Calculated properties

hexagonal CuFeO<sub>2</sub> by r2SCAN meta-GGA => calculated energy gap 0.66 eV [experimental value: CuFeO2 (delafossite, R-3m): band gap 1.5 eV (indirect, approximate)]
triclinic AlVO<sub>3</sub> (P-1), bands: r2scan, kelvin: 600 by r²SCAN+DMFT on the frontier bands at 600 K => single-axis instantaneous local moment (frontier-band DMFT) 2 μ_B
YTaN2 (Pnma), (111) surface by r2SCAN meta-GGA => workfunction 3.16 eV
ScFe2Si2 (I4/mmm) by PBEsol+DMFT at 600 K with a fixed double counting, paramagnetic => DMFT bandgap E<sub>g</sub> in the PM phase 0.0 eV, DMFT mass enhancement 2.66, electronic specific heat coefficient γ per formula unit from dynamical mean-field theory 61.1 mJ/(mol K²), largest instantaneous local magnetic moment along one axis from DMFT 2.07 μ_B, largest long-lived local moment along one axis in paramagnetic DMFT 1.31 μ_B
MgTi3N (Pm-3m) by r2SCAN meta-GGA => G 86 GPa, Young's modulus of elasticity 216 GPa
triclinic Gd(C<sub>6</sub>H<sub>4</sub>O<sub>3</sub>N)(SO<sub>4</sub>)·2H<sub>2</sub>O (P-1) by r²SCAN+rVV10 (remark: the magnetic order is undecided) => net magnetization 0.27 Bohr magnetons per atom
cubic TiCoBi (F-43m) by DFT (PBEsol) => V/N 17.6 Å³/atom
cubic RhCu<sub>7</sub> (Fm-3m) by r2SCAN meta-GGA => ρ 9.62 g cm⁻³, E<sub>compound</sub> − E<sub>competing</sub> phases 2 meV/atom, crystal binding energy relative to isolated atoms 4.09 eV/atom, N(E<sub>F</sub>) 0.46 per eV per atom
MgGa2S4 (I-4) by r²SCAN+rVV10 => net magnetization 0.00 Bohr magnetons per atom
triclinic Ba<sub>4</sub>Fe<sub>4</sub>O<sub>11</sub> (P1) by r²SCAN+U => V/N 13.9 Å³/atom
CaAl2Si2-type BaCd<sub>2</sub>As<sub>2</sub> (P-3m1) by r²SCAN+rVV10 => net magnetization 0.00 Bohr magnetons per atom
triclinic V<sub>2</sub>Si<sub>4</sub>O<sub>11</sub> (P-1) by r²SCAN+U => V/N 11.5 Å³/atom
Zr3MoN4 (Pm-3m) by r2SCAN meta-GGA => net magnetization 0.21 Bohr magnetons per atom
trigonal Mn<sub>4</sub>Fe<sub>2</sub>Ga<sub>3</sub> (P-3m1) by r2SCAN meta-GGA => G 43 GPa, Young's modulus of elasticity 113 GPa
cubic CaCuBi (F-43m) by the RPA on the rivals' mixture (on r²SCAN's orbitals) => RPA energy relative to competing phases -5 meV/atom
orthorhombic CCl<sub>2</sub>F<sub>2</sub> (Fdd2) by HSE06 hybrid DFT => calculated energy gap 7.27 eV